Relaxed structures from a DFT study of interstitial Ru in In4AsP3 (P-43m)

They can include metastable forms and reference structures, such as a clean host or a free molecule. Learned potentials proposed many of the starting structures, and made any amorphous part.

A periodic cell (As6In24P18Ru, charge +3, net moment 1 μB), relaxed in DD-RSH-CAM with forces of up to 0.18 eV/Å left:
49
Lattice="-5.9341 -5.9341 5.9341 -5.9341 5.9341 5.9341 -5.9341 0 -11.8683" pbc="T T T"
In -7.484 1.481 -7.479
As -5.912 0.047 -5.964
P -8.907 2.935 -5.981
P -8.773 -3.08 -5.905
As -11.872 -0.017 -5.896
In -10.339 1.509 -4.463
In -10.587 -4.395 -4.401
In -7.471 -1.291 -4.398
P -2.957 -0.055 -3.002
P -5.884 2.934 -2.961
P -11.821 3.009 -3.049
P -11.928 -2.91 -2.909
P -8.958 0.051 -2.902
In -13.316 1.491 -1.676
In -16.27 -1.506 -1.527
In -10.412 -1.461 -1.453
In -7.394 1.508 -1.519
In -10.413 4.379 -1.462
In -4.372 -1.456 -1.436
In -7.475 -4.393 -1.294
P -8.818 3.012 -0.055
As -5.957 -0.026 0.008
P -8.95 -2.905 0.061
As -11.946 0.106 0.091
In -10.332 -4.447 1.536
In -13.331 -1.671 1.465
In -10.167 1.488 1.457
In -4.417 1.482 1.501
In -7.383 4.406 1.519
In -7.402 -1.53 1.554
Ru -13.653 1.781 1.78
P -14.713 0.017 2.844
P -11.899 2.843 2.829
P -5.913 -3.033 2.979
P -2.958 -0.057 2.951
P -8.845 -0.017 2.984
P -5.894 2.951 2.965
In -7.479 -4.446 4.412
In -10.339 -1.507 4.403
In -4.515 -1.46 4.379
In -7.386 1.496 4.412
P -8.92 -2.995 5.913
As -11.834 -0.016 5.936
P -8.896 2.915 5.898
As -5.948 5.913 5.895
In -7.482 -1.537 7.406
In -10.335 1.497 7.434
In -7.464 4.411 7.391
P -8.897 -0.021 8.867

A periodic cell (As6In24P18Ru, charge +2), relaxed in DD-RSH-CAM:
49
Lattice="-5.9341 -5.9341 5.9341 -5.9341 5.9341 5.9341 -5.9341 0 -11.8683" pbc="T T T"
P -8.893 -0.002 -8.852
In -10.363 -1.558 -7.421
In -7.487 1.557 -7.383
As -5.948 -0.004 -5.955
P -8.901 -3.133 -5.937
As -11.852 -0.001 -5.913
P -8.899 3.19 -5.939
In -10.311 1.558 -4.488
In -7.44 -1.56 -4.447
In -13.418 -1.427 -4.358
In -10.507 -4.284 -4.286
P -11.779 3.066 -3.071
P -5.915 -2.933 -2.962
P -8.908 -0.002 -3.018
P -11.952 -2.873 -2.87
P -2.917 -0.012 -2.927
P -5.814 2.843 -2.859
P -14.884 0.018 -2.772
In -7.418 -4.409 -1.56
In -13.222 1.662 -1.65
In -10.316 4.508 -1.575
In -10.364 -1.453 -1.488
In -4.399 -1.513 -1.486
In -7.467 1.457 -1.49
P -8.948 2.969 -0.055
P -8.917 -2.981 -0.036
As -17.682 0.013 -0.007
Ru -14.832 -0.009 -0.006
As -11.991 0.014 0.002
As -5.935 -0.028 -0.001
In -10.306 -4.491 1.494
In -7.469 -1.513 1.487
In -1.506 -1.454 1.486
In -10.411 1.541 1.498
In -4.398 1.456 1.486
In -7.488 4.43 1.455
In -13.169 -1.658 1.659
P -14.779 0.016 2.776
P -8.951 -0.01 2.926
P -6.051 2.842 2.856
P -5.952 -2.933 2.961
In -4.635 4.28 4.271
In -7.391 -4.393 4.435
In -7.493 1.444 4.44
In -10.313 -1.502 4.479
As -11.867 0.009 5.934
P -8.854 -2.964 5.988
P -8.884 2.951 5.969
In -10.383 1.523 7.495

A periodic cell (As6In24P18Ru, charge +1, net moment 3 μB), relaxed in DD-RSH-CAM with forces of up to 0.21 eV/Å left:
49
Lattice="-5.9341 -5.9341 5.9341 -5.9341 5.9341 5.9341 -5.9341 0 -11.8683" pbc="T T T"
In -7.472 1.499 -7.449
P -8.871 -2.925 -5.983
As -5.903 0.037 -5.963
As -11.864 0.001 -5.916
P -8.896 2.97 -5.943
In -10.522 -4.376 -4.432
In -7.425 -1.392 -4.437
In -10.343 1.514 -4.442
P -8.893 0.035 -2.958
P -2.959 -0.022 -2.981
P -11.864 2.963 -3.005
P -11.921 -2.925 -2.938
In -13.341 1.495 -1.558
In -16.286 -1.511 -1.512
In -10.317 -1.52 -1.538
In -4.421 -1.513 -1.517
In -7.409 1.516 -1.508
In -10.407 4.377 -1.49
In -7.42 -4.425 -1.388
P -8.89 -2.941 0.022
As -11.821 0.003 -0.002
As -5.921 -0.01 -0.011
P -8.861 2.985 -0.022
In -10.325 -4.432 1.509
In -13.318 -1.574 1.491
In -7.415 -1.496 1.519
In -1.531 -1.514 1.499
In -10.254 1.496 1.494
In -4.417 1.503 1.497
In -7.416 4.418 1.517
Ru -13.739 1.57 1.678
P -11.858 2.919 2.911
P -11.824 -2.99 2.967
P -5.942 -2.995 2.958
P -14.806 -0.075 2.995
P -8.859 -0.007 2.987
P -2.976 -0.015 2.962
P -5.915 2.956 2.966
In -7.457 -4.437 4.42
In -10.337 -1.513 4.413
In -4.486 -1.492 4.393
In -7.415 1.514 4.435
P -8.896 -2.973 5.928
P -8.907 2.955 5.919
As -5.952 5.911 5.919
As -11.828 -0.027 5.95
In -7.47 -1.49 7.429
In -10.345 1.51 7.444
P -8.907 0.003 8.908

A periodic cell (As6In24P18Ru, net moment 2 μB), relaxed in DD-RSH-CAM:
49
Lattice="-5.9341 -5.9341 5.9341 -5.9341 5.9341 5.9341 -5.9341 0 -11.8683" pbc="T T T"
In -7.46 1.485 -7.458
In -10.363 -1.51 -7.43
P -8.864 -3.005 -6.008
P -8.898 2.95 -5.961
As -11.865 -0.004 -5.927
As -5.928 0.007 -5.949
In -10.464 -4.41 -4.415
In -7.46 -1.405 -4.398
In -10.362 1.527 -4.444
P -11.917 -2.956 -2.965
P -2.954 -0.02 -2.968
P -8.913 0.055 -2.953
P -5.913 2.948 -2.978
P -11.85 2.976 -2.987
In -10.317 -1.551 -1.557
In -13.338 1.475 -1.565
In -16.28 -1.513 -1.52
In -4.428 -1.506 -1.498
In -7.422 1.529 -1.504
In -10.358 4.432 -1.508
In -7.456 -4.395 -1.4
As -11.824 -0.035 -0.041
As -5.941 -0.005 -0.002
P -8.878 2.977 -0.017
P -8.91 -2.947 0.054
In -10.351 -4.452 1.519
In -13.343 -1.554 1.471
In -7.414 -1.51 1.536
In -10.295 1.473 1.473
In -4.42 1.497 1.495
In -7.427 4.415 1.51
Ru -13.717 1.858 1.86
P -14.802 -0.066 2.933
P -11.78 2.932 2.931
P -5.914 -2.985 2.966
P -8.871 -0.012 2.978
P -2.973 -0.021 2.952
P -5.918 2.956 2.961
In -7.436 -4.437 4.413
In -10.354 -1.513 4.405
In -7.424 1.508 4.427
P -8.903 -2.982 5.911
As -11.854 -0.02 5.931
P -8.896 2.954 5.926
As -5.939 5.91 5.916
In -7.465 -1.514 7.414
In -10.352 1.498 7.431
In -7.444 4.413 7.433
P -8.901 -0.017 8.877

A periodic cell (As6In24P18Ru, charge -1, net moment 1 μB), relaxed in DD-RSH-CAM:
49
Lattice="-5.9341 -5.9341 5.9341 -5.9341 5.9341 5.9341 -5.9341 0 -11.8683" pbc="T T T"
In -7.531 1.472 -7.542
P -8.966 -2.957 -6.07
As -5.894 0.068 -6.065
P -8.978 2.892 -6.007
As -11.613 -5.705 -5.701
In -7.409 -1.497 -4.702
In -10.348 1.409 -4.425
In -9.748 -3.857 -3.788
P -5.957 -2.858 -3.052
P -12.028 -2.948 -3.03
P -2.926 -0.009 -2.97
P -11.918 2.893 -3.039
P -5.945 2.897 -3.024
P -8.897 -0.12 -2.947
Ru -8.113 -2.355 -2.111
In -13.477 1.484 -1.6
In -10.674 -1.468 -1.485
In -4.437 -1.495 -1.543
In -7.48 1.473 -1.542
In -10.424 4.301 -1.535
P -9.025 -2.878 -0.041
As -5.953 -0.003 -0.013
As -12.012 0.086 0.049
P -8.933 2.911 0.003
In -13.413 -1.645 1.42
In -10.308 -4.463 1.471
In -7.502 -1.515 1.462
In -4.434 1.5 1.491
In -7.468 4.367 1.508
In -10.414 1.502 1.553
P -6.016 -3.004 2.918
P -14.852 -0.222 2.937
P -2.985 -0.076 2.875
P -8.923 -0.01 2.969
P -5.936 2.952 2.974
In -4.512 -1.52 4.325
In -10.365 -1.587 4.361
In -13.332 1.192 4.406
In -7.471 1.513 4.417
In -7.322 -4.564 4.494
In -4.559 4.493 4.511
P -8.912 -3.053 5.843
As -5.969 -0.024 5.893
P -8.902 2.995 5.916
As -11.792 -0.098 5.98
In -7.544 -1.522 7.334
In -7.329 4.492 7.304
In -10.352 1.546 7.434
P -8.983 -0.064 8.861

A periodic cell (As6In24P18Ru, charge +4, net moment 2 μB), relaxed in DD-RSH-CAM:
49
Lattice="-5.9341 -5.9341 5.9341 -5.9341 5.9341 5.9341 -5.9341 0 -11.8683" pbc="T T T"
P -8.887 -0.026 -8.911
In -7.512 1.498 -7.423
As -5.934 0.037 -5.955
As -11.853 -0.032 -5.866
P -8.93 2.977 -5.938
P -8.846 -3.103 -5.815
In -10.667 -4.387 -4.408
In -7.458 -1.352 -4.391
In -10.343 1.513 -4.438
P -2.95 -0.019 -3.035
P -11.843 2.99 -3.012
P -11.97 -2.898 -2.879
P -8.926 0.053 -2.918
In -13.351 1.486 -1.661
In -10.336 -1.512 -1.533
In -7.368 1.513 -1.532
In -4.237 -1.392 -1.378
In -10.443 4.347 -1.422
In -7.444 -4.373 -1.326
P -8.776 3.029 -0.069
P -8.951 -2.915 0.05
As -5.946 -0.04 -0.015
As -11.866 0.138 0.105
In -10.366 -4.432 1.519
In -13.345 -1.622 1.483
In -7.405 -1.53 1.532
Ru -13.55 1.478 1.528
In -10.051 1.516 1.487
In -4.421 1.494 1.492
In -7.361 4.428 1.518
P -11.985 2.729 2.736
P -14.816 0.096 2.899
P -11.823 -2.957 2.968
P -5.933 -3.036 2.964
P -8.8 -0.024 3.008
P -5.894 2.955 2.964
In -4.573 -1.408 4.299
In -7.491 -4.428 4.419
In -10.328 -1.49 4.408
In -7.348 1.495 4.433
P -8.923 -2.977 5.919
As -11.829 -0.006 5.924
P -8.868 2.897 5.922
As -5.994 5.9 5.893
In -7.505 -1.516 7.427
In -10.351 1.503 7.43
In -7.467 4.41 7.425
P -8.931 -0.009 8.888
In -10.363 -1.501 10.355

A periodic cell (As6In24P18Ru, charge -2), relaxed in DD-RSH-CAM:
49
Lattice="-5.9341 -5.9341 5.9341 -5.9341 5.9341 5.9341 -5.9341 0 -11.8683" pbc="T T T"
In -7.522 1.476 -7.53
P -8.959 -2.963 -6.069
As -5.899 0.038 -6.059
P -8.978 2.899 -6.004
As -11.618 -5.708 -5.706
In -7.434 -1.486 -4.658
In -10.358 1.414 -4.421
In -9.721 -3.827 -3.752
P -12.033 -2.941 -3.023
P -6.009 -2.89 -2.994
P -8.871 -0.065 -3.001
P -2.934 -0.02 -2.965
P -11.926 2.906 -3.038
P -5.928 2.895 -3.033
Ru -8.16 -2.321 -2.114
In -4.451 -1.52 -1.558
In -13.462 1.481 -1.591
In -7.475 1.484 -1.559
In -10.602 -1.462 -1.51
In -10.405 4.307 -1.548
P -8.983 -2.95 -0.036
As -5.966 -0.018 -0.023
As -11.97 0.07 0.029
P -8.931 2.905 0
In -10.301 -4.474 1.448
In -13.396 -1.636 1.418
In -7.523 -1.538 1.453
In -4.449 1.492 1.479
In -7.471 4.368 1.502
In -10.448 1.545 1.572
P -6.015 -3 2.922
P -14.831 -0.218 2.937
P -2.99 -0.065 2.877
P -8.928 0.002 2.952
P -5.938 2.95 2.974
In -10.367 -1.573 4.348
In -4.498 -1.53 4.329
In -7.472 1.503 4.416
In -7.326 -4.57 4.488
In -13.369 1.229 4.461
In -4.553 4.491 4.507
P -8.924 -3.056 5.832
As -5.971 -0.036 5.895
P -8.901 2.992 5.919
As -11.795 -0.097 5.977
In -7.552 -1.538 7.337
In -7.338 4.497 7.308
In -10.358 1.542 7.434
P -8.979 -0.059 8.859

A periodic cell (As6In24P18Ru, charge -4), relaxed in DD-RSH-CAM:
49
Lattice="-5.9341 -5.9341 5.9341 -5.9341 5.9341 5.9341 -5.9341 0 -11.8683" pbc="T T T"
In -7.611 -1.623 -10.14
In -7.539 1.583 -7.484
In -10.364 4.427 -7.412
P -8.992 -2.773 -6.342
As -5.766 0.142 -6.159
P -8.879 3.034 -5.876
As -12.064 0.225 -5.702
In -10.637 -4.204 -4.777
In -7.491 -1.221 -4.805
Ru -8.156 -3.669 -4.311
In -10.401 1.714 -4.283
P -8.841 0.141 -3.079
P -12.016 -2.927 -3.03
P -3.032 -0.093 -2.928
P -5.835 2.896 -2.939
P -11.942 2.978 -2.733
P -14.759 0.149 -2.634
In -9.528 -2.314 -2.378
In -10.158 4.63 -1.846
In -4.707 -1.662 -1.706
In -7.495 1.579 -1.502
In -13.055 1.332 -0.807
As -11.216 -0.55 -0.303
As -6 -0.027 -0.053
P -8.732 -3.126 -0.015
P -8.974 3.059 -0.048
In -13.037 -1.482 1.382
In -10.371 1.311 1.374
In -10.275 -4.442 1.492
In -7.472 -1.545 1.503
In -4.493 1.491 1.477
In -7.479 4.346 1.56
P -14.4 0.163 2.758
P -12.036 2.608 2.797
P -8.847 -0.005 3.002
P -3.141 0.025 3.031
P -5.975 2.906 3.039
P -6.059 -2.941 3.084
In -10.302 -1.541 4.43
In -7.516 -4.524 4.497
In -7.583 1.594 4.543
In -4.758 -1.291 4.585
In -13.081 1.228 4.667
P -8.894 -2.97 5.993
P -9.113 3.035 5.99
As -6.089 5.751 6.005
As -11.602 -0.178 6.253
In -7.62 -1.385 7.614
In -10.292 1.577 7.745

A periodic cell (As6In24P18Ru, charge -3, net moment 1 μB), relaxed in DD-RSH-CAM with forces of up to 0.12 eV/Å left:
49
Lattice="-5.9341 -5.9341 5.9341 -5.9341 5.9341 5.9341 -5.9341 0 -11.8683" pbc="T T T"
In -7.519 1.47 -7.522
P -8.973 -2.969 -6.108
As -5.891 0.018 -6.055
P -8.981 2.885 -6.005
As -11.614 -5.709 -5.7
In -7.454 -1.509 -4.662
In -10.334 1.409 -4.392
In -9.716 -3.836 -3.754
P -12.069 -2.959 -3.05
P -6.007 -2.868 -2.973
P -8.845 -0.055 -2.973
P -2.921 -0.001 -2.96
P -11.928 2.897 -3.039
P -5.881 2.899 -3.036
Ru -8.175 -2.342 -2.141
In -4.438 -1.51 -1.559
In -13.457 1.477 -1.591
In -7.486 1.547 -1.576
In -10.616 -1.484 -1.544
In -10.391 4.263 -1.541
P -8.984 -2.912 -0.038
As -5.991 -0.01 -0.044
As -11.967 0.052 0.032
P -8.922 2.909 0.044
In -10.273 -4.459 1.428
In -13.39 -1.678 1.428
In -7.536 -1.528 1.462
In -4.468 1.479 1.458
In -7.459 4.378 1.527
In -10.467 1.565 1.593
P -6.014 -2.994 2.916
P -14.843 -0.27 2.925
P -2.995 -0.05 2.869
P -8.921 0.03 2.963
P -5.925 2.945 2.984
In -10.342 -1.562 4.346
In -4.497 -1.52 4.311
In -13.403 1.222 4.44
In -7.468 1.511 4.438
In -7.316 -4.562 4.488
In -4.546 4.491 4.512
P -8.925 -3.058 5.836
As -5.959 -0.035 5.905
P -8.902 2.999 5.937
As -11.807 -0.096 5.959
In -7.569 -1.529 7.336
In -7.339 4.503 7.32
In -10.373 1.533 7.429
P -8.988 -0.055 8.859

A periodic cell (As6In24P18Ru, charge +2, net moment 2 μB), relaxed in DD-RSH-CAM with forces of up to 0.13 eV/Å left:
49
Lattice="-5.9341 -5.9341 5.9341 -5.9341 5.9341 5.9341 -5.9341 0 -11.8683" pbc="T T T"
In -7.482 1.477 -7.476
P -8.808 -3.012 -5.957
As -5.889 0.062 -5.967
P -8.899 2.937 -5.971
As -11.872 -0.017 -5.91
In -7.469 -1.312 -4.456
In -10.342 1.503 -4.459
In -10.538 -4.414 -4.394
P -2.957 -0.062 -2.976
P -5.886 2.929 -2.967
P -11.832 2.995 -3.046
P -11.915 -2.924 -2.922
P -8.938 0.032 -2.921
In -13.327 1.507 -1.648
In -16.272 -1.504 -1.517
In -10.405 -1.468 -1.464
In -4.423 -1.515 -1.477
In -7.398 1.502 -1.512
In -10.405 4.406 -1.5
In -7.489 -4.455 -1.325
P -8.834 3.013 -0.062
P -8.935 -2.921 0.037
As -5.935 -0.02 0.005
As -11.937 0.096 0.076
In -10.309 -4.447 1.542
In -13.334 -1.645 1.48
In -7.402 -1.522 1.533
In -10.199 1.505 1.457
In -4.416 1.482 1.513
In -7.392 4.413 1.513
Ru -13.673 1.825 1.821
P -14.747 -0.035 2.899
P -11.84 2.903 2.874
P -5.936 -3.029 2.964
P -2.978 -0.065 2.973
P -8.852 -0.01 2.968
P -5.9 2.958 2.967
In -7.478 -4.446 4.417
In -10.338 -1.507 4.397
In -4.507 -1.521 4.413
In -7.4 1.501 4.416
P -8.921 -2.988 5.921
As -11.813 -0.017 5.945
P -8.889 2.936 5.905
As -5.947 5.919 5.901
In -7.476 -1.528 7.409
In -10.327 1.51 7.438
In -7.464 4.422 7.403
P -8.896 -0.017 8.876

A periodic cell (As6In24P18Ru, charge +2, net moment 4 μB), relaxed in DD-RSH-CAM with forces of up to 0.12 eV/Å left:
49
Lattice="-5.9341 -5.9341 5.9341 -5.9341 5.9341 5.9341 -5.9341 0 -11.8683" pbc="T T T"
In -7.476 1.503 -7.458
As -5.894 0.05 -5.978
P -8.918 2.952 -5.954
P -8.876 -2.982 -5.923
As -11.87 -0.005 -5.917
In -10.525 -4.436 -4.423
In -7.44 -1.314 -4.427
In -10.372 1.519 -4.438
P -11.915 -2.951 -2.961
P -2.959 -0.017 -2.978
P -11.859 2.991 -2.991
P -5.914 2.954 -2.951
P -8.929 0.046 -2.939
In -10.312 -1.575 -1.557
In -13.324 1.472 -1.583
In -4.376 -1.474 -1.461
In -7.425 1.515 -1.496
In -10.377 4.395 -1.487
In -7.443 -4.431 -1.352
P -8.906 -2.952 0.044
As -11.824 -0.044 -0.036
As -5.944 -0.013 -0.004
P -8.869 2.992 -0.01
In -10.349 -4.43 1.537
In -13.341 -1.611 1.473
In -7.421 -1.503 1.532
In -1.531 -1.516 1.494
In -10.272 1.476 1.461
In -4.426 1.5 1.495
In -7.415 4.418 1.529
Ru -13.502 1.678 1.636
P -14.796 -0.015 2.922
P -11.878 2.955 2.938
P -5.935 -2.993 2.975
P -8.884 -0.001 2.978
P -2.968 -0.016 2.956
P -5.918 2.952 2.963
In -7.458 -4.43 4.428
In -10.34 -1.513 4.416
In -4.479 -1.47 4.385
In -7.417 1.506 4.42
P -8.907 -2.978 5.928
P -8.897 2.937 5.925
As -5.957 5.895 5.899
As -11.83 -0.031 5.953
In -7.47 -1.503 7.421
In -10.354 1.514 7.447
P -8.908 -0.001 8.896
In -10.352 -1.516 10.341

A periodic cell (As6In24P18Ru, charge +1, net moment 1 μB), relaxed in DD-RSH-CAM with forces of up to 0.17 eV/Å left:
49
Lattice="-5.9341 -5.9341 5.9341 -5.9341 5.9341 5.9341 -5.9341 0 -11.8683" pbc="T T T"
In -7.482 1.49 -7.453
P -8.836 -3.005 -5.974
As -5.899 0.039 -5.964
As -11.869 -0.002 -5.913
P -8.894 2.969 -5.948
In -7.47 -1.344 -4.451
In -10.52 -4.409 -4.403
In -10.354 1.528 -4.447
P -11.935 -2.945 -2.952
P -14.83 -0.001 -2.968
P -2.973 -0.044 -2.968
P -8.908 0.058 -2.952
P -11.855 2.985 -3.01
In -10.299 -1.564 -1.568
In -13.299 1.472 -1.567
In -16.277 -1.513 -1.522
In -4.459 -1.53 -1.508
In -7.411 1.527 -1.504
In -10.384 4.418 -1.519
In -7.478 -4.451 -1.343
As -11.786 -0.039 -0.058
As -5.936 -0.008 -0.004
P -8.863 3.003 -0.039
P -8.901 -2.943 0.057
In -10.255 1.47 1.441
In -10.336 -4.438 1.537
In -13.3 -1.552 1.453
In -7.405 -1.502 1.539
In -1.533 -1.513 1.489
In -4.421 1.487 1.507
In -7.416 4.418 1.516
Ru -13.734 1.855 1.856
P -14.775 -0.038 2.924
P -11.831 2.887 2.877
P -11.84 -2.979 2.964
P -5.935 -3.007 2.971
P -8.864 -0.004 2.977
P -2.984 -0.042 2.977
P -5.916 2.954 2.964
In -7.463 -4.451 4.421
In -10.337 -1.514 4.404
In -4.48 -1.525 4.437
In -7.417 1.509 4.429
P -8.906 -2.987 5.925
As -11.821 -0.024 5.948
P -8.909 2.953 5.914
As -5.942 5.906 5.912
In -7.479 -1.503 7.418
In -10.337 1.51 7.447

A periodic cell (As6In24P18Ru, charge +1, net moment 3 μB), relaxed in DD-RSH-CAM with forces of up to 0.18 eV/Å left:
49
Lattice="-5.9341 -5.9341 5.9341 -5.9341 5.9341 5.9341 -5.9341 0 -11.8683" pbc="T T T"
In -7.471 1.496 -7.443
In -10.358 4.424 -7.441
P -8.891 -2.909 -5.983
As -5.908 0.036 -5.953
As -11.865 0.001 -5.915
P -8.899 2.965 -5.942
In -10.509 -4.379 -4.42
In -7.436 -1.401 -4.436
In -10.346 1.51 -4.437
P -14.843 -0.002 -2.956
P -2.95 -0.021 -2.98
P -11.869 2.959 -3.001
P -11.915 -2.925 -2.926
P -8.896 0.034 -2.95
In -13.36 1.503 -1.553
In -10.33 -1.504 -1.519
In -4.418 -1.507 -1.519
In -7.405 1.517 -1.507
In -10.415 4.385 -1.493
In -7.411 -4.418 -1.415
P -8.891 -2.945 0.011
As -11.838 0.026 0.029
As -5.919 -0.009 -0.009
P -8.861 2.99 -0.027
In -10.315 -4.438 1.505
In -13.327 -1.592 1.505
In -7.415 -1.505 1.511
In -1.531 -1.517 1.499
In -10.235 1.508 1.507
In -4.415 1.509 1.497
In -7.413 4.423 1.51
Ru -13.712 1.523 1.59
P -11.866 2.922 2.905
P -11.812 -2.996 2.966
P -5.943 -3 2.955
P -14.801 -0.083 2.998
P -8.851 -0.011 2.986
P -2.974 -0.011 2.958
P -5.918 2.958 2.966
In -7.453 -4.436 4.428
In -10.335 -1.51 4.415
In -4.495 -1.483 4.378
In -7.415 1.516 4.44
P -8.894 -2.968 5.931
As -11.83 -0.021 5.942
P -8.909 2.955 5.92
As -5.951 5.917 5.928
In -7.462 -1.491 7.437
In -10.345 1.503 7.443

A periodic cell (As6In24P18Ru, charge +3, net moment 3 μB), relaxed in DD-RSH-CAM:
49
Lattice="-5.9341 -5.9341 5.9341 -5.9341 5.9341 5.9341 -5.9341 0 -11.8683" pbc="T T T"
In -7.506 1.502 -7.444
As -5.927 0.037 -5.97
P -8.89 -3.032 -5.916
As -11.846 -0.026 -5.898
P -8.915 2.98 -5.936
In -10.615 -4.422 -4.387
In -7.431 -1.383 -4.399
In -10.344 1.509 -4.445
P -2.985 -0.044 -3.004
P -11.836 3.001 -3.015
P -11.952 -2.904 -2.908
P -8.914 0.036 -2.941
In -13.329 1.482 -1.643
In -10.341 -1.507 -1.531
In -4.353 -1.515 -1.453
In -7.376 1.499 -1.532
In -10.411 4.352 -1.43
In -7.442 -4.38 -1.316
As -5.933 -0.043 -0.024
P -8.784 3.006 -0.049
P -8.944 -2.913 0.052
As -11.837 0.101 0.058
In -10.362 -4.436 1.522
In -13.341 -1.583 1.481
In -7.408 -1.509 1.533
In -1.544 -1.509 1.492
In -10.117 1.519 1.496
In -4.424 1.488 1.493
Ru -13.558 1.564 1.523
In -7.379 4.435 1.53
P -11.907 2.828 2.847
P -14.806 0.099 2.928
P -11.836 -2.958 2.964
P -5.952 -3.023 2.962
P -8.824 -0.013 3.006
P -2.979 -0.028 2.968
P -5.901 2.957 2.966
In -7.5 -4.438 4.415
In -10.336 -1.497 4.41
In -4.512 -1.493 4.361
In -7.367 1.501 4.44
P -8.923 -2.979 5.924
As -11.825 -0.011 5.94
P -8.876 2.91 5.93
As -5.985 5.909 5.896
In -7.49 -1.504 7.412
In -10.349 1.51 7.446
P -8.916 -0.008 8.892
In -10.359 -1.503 10.357

A periodic cell (As6In24P18Ru, charge +3, net moment 5 μB), relaxed in DD-RSH-CAM with forces of up to 0.19 eV/Å left:
49
Lattice="-5.9341 -5.9341 5.9341 -5.9341 5.9341 5.9341 -5.9341 0 -11.8683" pbc="T T T"
In -7.489 1.497 -7.454
As -5.898 0.055 -5.98
P -8.932 2.952 -5.953
P -8.845 -3.005 -5.875
As -11.866 -0.026 -5.914
In -10.544 -4.424 -4.418
In -7.425 -1.327 -4.42
In -10.375 1.504 -4.446
P -2.96 -0.016 -2.985
P -11.853 3.002 -3.014
P -11.931 -2.932 -2.939
P -8.929 0.052 -2.938
P -5.912 2.949 -2.937
In -13.355 1.499 -1.657
In -10.304 -1.571 -1.568
In -4.357 -1.472 -1.462
In -7.414 1.5 -1.486
In -10.394 4.377 -1.476
In -7.439 -4.406 -1.334
As -11.875 0.018 0.015
As -5.931 -0.024 -0.003
P -8.854 3.002 -0.018
P -8.928 -2.928 0.059
In -10.353 -4.434 1.537
In -13.355 -1.66 1.492
In -7.413 -1.494 1.537
In -1.539 -1.501 1.483
Ru -13.403 1.504 1.51
In -10.213 1.511 1.503
In -4.428 1.498 1.503
In -7.406 4.425 1.536
P -14.786 0.044 2.927
P -11.917 2.94 2.927
P -5.937 -2.996 2.972
P -8.872 -0.004 2.994
P -2.971 -0.023 2.964
P -5.912 2.958 2.968
In -7.472 -4.42 4.42
In -10.342 -1.504 4.423
In -4.48 -1.485 4.383
In -7.396 1.508 4.428
P -8.918 -2.979 5.928
P -8.89 2.933 5.919
As -5.965 5.913 5.896
As -11.837 -0.025 5.95
In -7.484 -1.505 7.414
In -10.363 1.526 7.435
P -8.929 -0.005 8.879
In -10.362 -1.504 10.349

A periodic cell (As6In24P18Ru, charge +2, net moment 4 μB), relaxed in HSE06:
49
Lattice="-5.9341 -5.9341 5.9341 -5.9341 5.9341 5.9341 -5.9341 0 -11.8683" pbc="T T T"
In -7.474 1.498 -7.458
As -5.903 0.043 -5.969
P -8.913 2.951 -5.956
P -8.867 -2.992 -5.919
As -11.873 -0.006 -5.915
In -10.518 -4.433 -4.419
In -7.447 -1.327 -4.421
In -10.37 1.518 -4.443
P -11.911 -2.951 -2.955
P -2.961 -0.02 -2.977
P -11.854 2.992 -2.993
P -5.912 2.953 -2.956
P -8.929 0.047 -2.939
In -13.323 1.476 -1.585
In -10.317 -1.565 -1.548
In -4.382 -1.476 -1.46
In -7.42 1.514 -1.498
In -10.379 4.404 -1.489
In -7.446 -4.428 -1.361
P -8.908 -2.953 0.042
As -11.833 -0.033 -0.025
As -5.943 -0.012 0.001
P -8.868 2.994 -0.019
In -10.349 -4.434 1.533
In -13.347 -1.609 1.478
In -7.421 -1.504 1.531
In -1.527 -1.514 1.493
In -10.266 1.481 1.462
In -4.426 1.5 1.499
In -7.417 4.421 1.524
Ru -13.5 1.675 1.631
P -14.787 -0.007 2.915
P -11.878 2.943 2.928
P -5.934 -2.993 2.974
P -8.883 -0.001 2.977
P -2.97 -0.022 2.958
P -5.921 2.955 2.964
In -7.458 -4.43 4.428
In -10.342 -1.513 4.416
In -4.481 -1.473 4.392
In -7.418 1.506 4.423
P -8.907 -2.977 5.929
As -11.834 -0.028 5.946
P -8.898 2.939 5.927
As -5.951 5.9 5.901
In -7.468 -1.506 7.424
In -10.357 1.511 7.445
P -8.907 -0.001 8.895
In -10.351 -1.516 10.342

A periodic cell (As6In24P18Ru, charge +1, net moment 3 μB), relaxed in DD-RSH-CAM with forces of up to 0.17 eV/Å left:
49
Lattice="-5.9341 -5.9341 5.9341 -5.9341 5.9341 5.9341 -5.9341 0 -11.8683" pbc="T T T"
In -7.45 1.497 -7.483
In -10.351 -1.512 -7.447
As -5.916 0.035 -5.965
P -8.899 2.945 -5.981
P -8.839 -3.014 -5.94
As -11.856 -0.012 -5.944
In -10.36 1.517 -4.461
In -10.475 -4.416 -4.448
In -7.433 -1.399 -4.435
P -11.895 -2.94 -2.977
P -8.911 0.036 -2.975
P -2.967 -0.01 -2.972
P -11.841 2.984 -3.005
In -10.333 -1.517 -1.551
In -13.356 1.5 -1.608
In -4.386 -1.49 -1.454
In -7.422 1.509 -1.521
In -10.38 4.383 -1.461
In -7.439 -4.364 -1.347
As -11.863 0.007 -0.04
As -5.94 -0.002 0
P -8.866 2.961 -0.012
P -8.931 -2.917 0.057
In -10.36 -4.435 1.531
In -13.359 -1.577 1.452
In -7.424 -1.485 1.541
In -10.301 1.493 1.479
In -4.425 1.502 1.499
In -7.436 4.418 1.523
Ru -13.533 1.554 1.872
P -14.866 -0.074 2.934
P -2.966 -0.019 2.948
P -11.817 3.003 2.936
P -11.862 -2.968 2.96
P -5.923 -2.974 2.973
P -8.899 0.004 2.985
P -5.926 2.955 2.959
In -7.453 -4.42 4.412
In -10.362 -1.51 4.419
In -7.423 1.505 4.422
In -4.421 4.417 4.408
P -8.912 -2.975 5.92
As -11.863 -0.018 5.945
P -8.889 2.937 5.939
As -5.952 5.915 5.896
In -7.456 -1.504 7.403
In -10.365 1.501 7.445
In -7.444 4.422 7.424
P -8.909 -0.019 8.875
